Simulation summary

An O atom (bonded to 2 In and 1 Ga at 1.86 to 2.14 Å) in am-InGaZnO4 (melt-quench model no. 8, without defects) was studied in r2SCAN with semicore states (remark: such values missed their lab check; a learned potential made the glass), where its quadrupole coupling C_Q of ¹⁷O equals 4.35 MHz.